First-principles data

With PET-OMAD-S (machine-learned potential), we obtain for a neutral gallium vacancy (VGa) in rhombohedral InGaTe2 (R-3m) (28-atom cell, from the pure elements) an E_f of 0.4 eV.
With PBEsol, we obtain for a neutral Al vacancy (site 2 of 2) in MgAl3B8 (Pmmm) (48-atom cell, from the pure elements) (remark: doubtful) an E_f of 1.0 eV.
With LDA, we obtain for a neutral Al-on-Sc antisite in Sc2AlN3 (I4/mmm) (30-atom cell, from the pure elements) (remark: doubtful: it includes the strain energy of another functional's geometry) an E_f of 2.1 eV.
Calculations on neutral aluminum on the vanadium site (Al_V) in vanadium aluminum carbide MAX phase (P6_3/mmc) (32-atom cell, from the pure elements) with PBEsol yield an E_f of 1.6 eV.
With MACE-MPA-0 (machine-learned potential), we obtain for a neutral silicon vacancy (VSi) in fluorite-type nickel disilicide (24-atom cell, Si-rich) an E_f of 0.7 eV.
With RPBE+D3, we obtain for a neutral hydrogen interstitial (H_i) in trigonal Ga4Se3S (P3m1) (under +2% of biaxial strain in the (0001) plane, 32-atom cell, from the pure elements) (remark: doubtful: it includes the strain energy of another functional's geometry) an E_f of 1.5 eV.
Calculations on a neutral tin vacancy (VSn) in orthorhombic TaSiCSn (Pmm2) (32-atom cell, from the pure elements) with PET-OMAD-S (machine-learned potential) yield an E_f of 0.3 eV.
Calculations on a neutral nitrogen vacancy (VN) (next to 1 In, 3 Sc and 2 Y) in tetragonal YSc2InN4 (I-4m2) (32-atom cell, from the pure elements) with PBE yield an E_f of 2.8 eV.
Calculations on a neutral cadmium vacancy (VCd) in orthorhombic cadmium stannate (28-atom cell, from the pure elements) with PBE (remark: doubtful: it includes the strain energy of another functional's geometry) yield an E_f of 4.7 eV.
Calculations on a neutral gallium vacancy (VGa) (site 4 of 5) in trigonal Ga5AlP3Sb3 (P3m1) (36-atom cell, from the pure elements) with PBE (remark: doubtful) yield an E_f of 3.2 eV.
Calculations on a neutral native hafnium interstitial (Hf_i) in tetragonal hafnium oxide (48-atom cell, O-rich) with r2SCAN+D3(BJ)-ATM (remark: doubtful: it includes the strain energy of another functional's geometry) yield an E_f of 16.6 eV.
Calculations on a neutral oxygen vacancy (VO) (next to 3 W) in hexagonal WMoO4 (P-6m2) (24-atom cell, from the pure elements) with LDA (remark: doubtful: it includes the strain energy of another functional's geometry) yield an E_f of 5.3 eV.
With PBEsol, we obtain for a neutral hafnium vacancy (VHf) in rhombohedral HfZr2TiN4 (R3m) (32-atom cell, from the pure elements) an E_f of 3.4 eV.
With r2SCAN, we obtain for a neutral Se vacancy (site 1 of 6) in a sheet of BiSb3Se6 (20-atom cell, from the pure elements) (remark: doubtful: it includes the strain energy of another functional's geometry) an E_f of 1.6 eV.
Calculations on neutral cadmium on the lead site (CdPb) in cubic Na2CdPb (F-43m) (32-atom cell, from the pure elements) with PBE yield an E_f of 0.1 eV.
Calculations on a neutral O vacancy (site 2 of 4) in LiNiP2O7 (C2) (33-atom cell, from the pure elements) with WC (remark: doubtful: it includes the strain energy of another functional's geometry) yield an E_f of 1.4 eV.
Calculations on a neutral tungsten vacancy (VW) in monoclinic WMoTe4 (P2_1/m) (24-atom cell, from the pure elements) with PET-OMat-S (machine-learned potential) (remark: doubtful: it includes the strain energy of another functional's geometry) yield an E_f of 1.5 eV.
With r2SCAN+D3(BJ), we obtain for neutral selenium on the sulfur site (SeS) in monoclinic Hf2SSe2Te (Pm) (24-atom cell, from the pure elements) an E_f of 0.5 eV.
With LDA, we obtain for neutral aluminum on the gallium site (AlGa) in rhombohedral In2GaAlO6 (R3) (40-atom cell, from the pure elements) (remark: doubtful: it includes the strain energy of another functional's geometry) an E_f of -2.6 eV.
With vdW-DF-cx, we obtain for a neutral W-on-Mo antisite (next to 1 S and 5 Se) in WMoS2Se2 (Pm) (24-atom cell, from the pure elements) (remark: doubtful: it includes the strain energy of another functional's geometry) an E_f of 0.4 eV.
Calculations on a neutral native sulfur interstitial (S_i) in triclinic GaAlS3 (P-1) (30-atom cell, from the pure elements) with PBE (remark: doubtful: it includes the strain energy of another functional's geometry) yield an E_f of 2.1 eV.
Calculations on a neutral Ga-on-Al antisite in Ga5AlN3P3 (P3m1) (48-atom cell, from the pure elements) with r2SCAN+D3(BJ) (remark: doubtful: it includes the strain energy of another functional's geometry) yield an E_f of 1.6 eV.
Calculations on a neutral native tin interstitial (Sn_i) in monoclinic SnGe2Si3N8 (Pm) (42-atom cell, from the pure elements) with r2SCAN yield an E_f of 4.3 eV.
Calculations on a neutral nitrogen vacancy (VN) (site 1 of 4) in trigonal In6GaAlN8 (P3m1) (32-atom cell, from the pure elements) with PBEsol yield an E_f of 2.2 eV.